DFT results

compound  symmetry  case  functional  remark  result
the gas-phase reaction SiH2Cl2 + H2O → SiHCl2(OH) + H2  -  -  transition-state theory on r2SCAN-D4//PBE0-D3(BJ)  not checked against measurements; the barrier from the reactants' complex may be much higher  log10(k′/s⁻¹), with k′ the pseudo-first-order rate constant at 100 Pa co-reactant and 200 °C -10.5; log10(k′/s⁻¹), with k′ the pseudo-first-order rate constant at 100 Pa co-reactant and 300 °C -8.2; log10(k′/s⁻¹), with k′ the pseudo-first-order rate constant at 100 Pa co-reactant and 400 °C -6.5
an O vacancy in amorphous In-Ga-Zn oxide (In:Ga:Zn = 2:3:1)  -  174-atom sample no. 4, Fermi level at the conduction band minimum, against ½O2  DFT-HSE06  a learned potential made the glass; not checked against measurements; corrected for the glass's own relaxation  formation plus migration energy for long-range diffusion, from the lowest-energy site, charge state +2 3.58 eV
gas-phase ion-pair formation e⁻ + SiH3(dmp) → SiH2(dmp)⁺ + H⁻ + e⁻  -  dmp: 3-dimethylaminopropyl  r2SCAN-D4//ωB97X-D3(BJ)  not checked against measurements  0 K thermochemical limit for the reaction 7.30 eV
Mo substituting for Ru at the Σ3 (112)[1-10] symmetric tilt grain boundary in RuAl with the CsCl structure  -  substituting for Ru 1.3 Å from the boundary plane, one solute atom per 0.87 nm²  DFT-r2SCAN  not checked against measurements; the host has moments that may be an artifact  bulk-to-segregation-site energy difference for the solute, substitutional in bulk RuAl as reference (negative = exothermic segregation) -0.69 eV
5-layer stack of BN in Ab Ba Cb Ba Ab stacking  -  sites lettered from the bottom, anions in capitals  DFT (LDA)  not checked against measurements  in-plane lattice constant held at the single-layer value 2.489 angstrom; ΔV (top vacuum − bottom vacuum) 0.0 mV; out-of-plane polarization P_2D (positive upward) 0.000 pC/m
InGaZnO4  P2/m  Fe on Ga's site, Ga and Zn ordered in rows, charge 0, spin 5/2, about Cs symmetry, nucleus: Zn with 4 O at 1.97 to 2.00 Å, 3.32 Å from the atom with the most spin, mean of 2 alike  r2SCAN on HSE06 geometries  the isotropic part lacks core polarization  isotropic hyperfine coupling constant of ⁶⁷Zn 1.43 MHz; ⁶⁷Zn anisotropic hyperfine constant b (A∥ = a + 2b) 0.28 MHz
Si(111), with one H on each top Si atom  -  etch step (*Si)SiF3 + HCl(g) → *SiH + SiClF3(g) (HCl breaking the last Si-Si back bond), 1.15 nm² cell  HSE06-D3(BJ)//r2SCAN+rVV10  its k-points omit Γ, so the gap may be too wide  vacuum-referenced energy of the slab's lowest unoccupied state after reaction and desorption of any volatile product -3.45 eV
m-HfO2  -  F_{O}–F_{i}, charge -1, spin 1/2, on the O site with 3 Hf at a mean 2.08 Å, about C1 symmetry, nucleus: Hf with 7 O at 2.04 to 2.21 Å, 4.06 Å from the atom with the most spin  DD-PBE0 on HSE06 geometries  -  ∫(ρ↑ − ρ↓) dV over the atom's Voronoi cell 0.019 electrons